Simulation summary

According to DFT-HSE06, Ag1 Ga1 S1 Se1 in I212121 has a heat of formation of -0.61 eV per atom.